Calculations on a hafnium atom occupying a molybdenum lattice site in dimolybdenum carbide [P3̄1m, #162] (1 in 18) with PET-MAD-S 1.6 (machine-learned potential) yield an energy of substitution of -1.3 eV.